DFT results

compound, symmetry, theory, remark, result, experiment
Ca3Cr2O7, I4/mmm, DFT-r2SCAN, not the ground state, volumetric mass density 4.163 g/cm3; average nearest-neighbour interatomic distance 2.003 Å; lattice constant a 3.694 Å; lattice parameter c 19.65 Å; mean bond length between the Cr site and its 6 nearest neighbours 1.880 Å, -
Cd3PbSe4, "Pm-3m, No. 221", DFT-r2SCAN, -, volumetric mass density 7.248 g/cm3; average nearest-neighbour interatomic distance 2.910 Å; lattice constant a 5.820 Å; mean bond length between the Se site and its 6 nearest neighbours 2.910 Å, -
HfN3TiZr, "P21/m, No. 11", DFT-r2SCAN, -, volumetric mass density 8.988 g/cm3; average nearest-neighbour interatomic distance 2.203 Å; lattice constant a 5.491 Å; unit-cell edge length b 3.155 Å; lattice parameter c 7.670 Å; angle β between the conventional lattice vectors a and c 90.11 °, -
F5Hg2K, "Immm, No. 71", DFT-r2SCAN, -, volumetric mass density 7.182 g/cm3; average nearest-neighbour interatomic distance 2.346 Å; lattice constant a 3.539 Å; unit-cell edge length b 5.937 Å; lattice parameter c 11.78 Å; mean bond length between the Hg site and its 7 nearest neighbours 2.367 Å, -
C18H10F2N2Te4, "P-1, No. 2", r2SCAN+D3(BJ), -, volumetric mass density 2.973 g/cm3; average nearest-neighbour interatomic distance 1.287 Å; lattice constant a 4.433 Å; unit-cell edge length b 7.781 Å; lattice parameter c 13.47 Å; first-shell ⟨d⟩ at the Te site 2.117 Å, -
MnS3Sn, "P21/m, No. 11", DFT-PBEsol, -, volumetric mass density 4.384 g/cm3; average nearest-neighbour interatomic distance 2.368 Å; lattice constant a 6.677 Å; unit-cell edge length b 3.478 Å; lattice parameter c 9.117 Å; angle β between the conventional lattice vectors a and c 105.1 °, -
PdSe, "P63/mmc, No. 194", DFT-PBEsol, -, volumetric mass density 8.621 g/cm3; average nearest-neighbour interatomic distance 2.620 Å; lattice constant a 3.826 Å; lattice parameter c 5.635 Å; mean bond length between the Se site and its 6 nearest neighbours 2.620 Å, PdSe (P42/m): density 7.8 g/cm³
Y2ZnSnO6, C2/m, DFT-HSE06, -, volumetric mass density 6.101 g/cm3; average nearest-neighbour interatomic distance 2.072 Å; lattice constant a 9.864 Å; unit-cell edge length b 5.528 Å; lattice parameter c 5.422 Å; angle β between the conventional lattice vectors a and c 122.5 °, -